When BaCa2PSb in P4mm is calculated with HSE06, the bulk modulus is 28 GPa.

We ran r2SCAN on a (110) film of Zr3Fe2Cu (about 9 Å thick, with Zn for the outermost Cu) and found that its average DOS within approximately ±0.2 eV of the Fermi level is 0.740 states/eV per atom.